With r²SCAN+U, we obtain for Ca2 Fe3 O24 P6 Sb1 (space group R3) a G of 56 GPa and a tensile modulus of 143 GPa.
Calculations on Ba1 Cu2 Zn9 (space group I4₁/amd) with DFT (r2SCAN) yield an enthalpy of formation of -0.20 eV/atom.
With r²SCAN+rVV10, we obtain for germanium monosulfide (space group C2/m) a calculated band gap of 0.00 eV. In the lab, GeS (Pnma) shows a band gap of 1.65 eV.
Calculations on P1 Pt1 Sb1 (space group P2₁3) with r²SCANh yield an enthalpy of formation of -0.63 eV/atom.